Simulation summary

formula  case  theory  result
α-cristobalite SiO2 cut along the (101) plane and hydroxylated to 4.9 Q³ Si–OH groups per nm²  etch step (*O)3SiBr + H2O(g) → (*O)2SiBr(OH) + *OH (H2O breaking the Si-O back bond), 1.63 nm² surface cell  r2SCAN+rVV10  length of the new silicon–oxygen bond in the reaction product 1.63 Å; length of the new oxygen–hydrogen bond in the reaction product 0.97 Å
hydrogen-passivated Si(100)-2×1 surface with one hydrogen atom on each dimer atom  etch step (*O)(*Si)(*SiH)SiH + H2O2(g) → (*Si)(*SiH)SiH(OH) + *OOH (H2O2 breaking the Si-O back bond; O inserted in one of its back bonds), 1.18 nm² surface cell  r2SCAN+rVV10  length of the new silicon–oxygen bond in the reaction product 1.69 Å; length of the new O-O bond in the product 1.48 Å